Simulation summary

We ran r2SCAN+U on KPuF6 (space group P-31c) and found that its potassium 3p occupation number per atom is 6.0, its centre of gravity of the occupied K 3p states with respect to the top of the valence band is -9.59 eV, its plutonium 6d occupation number per atom is 1.2, its centre of gravity of the occupied Pu 6d states with respect to the top of the valence band is -2.88 eV, its plutonium 5f occupation number per atom is 4.4 and its centre of gravity of the occupied Pu 5f states with respect to the top of the valence band is -1.47 eV.
When EuFe4Sb12 (space group Im-3) is calculated with DFT-r2SCAN, the second-order elastic constant C11 is 176 GPa, the second-order elastic constant C12 is 22.2 GPa and the second-order elastic constant C44 is 46.0 GPa.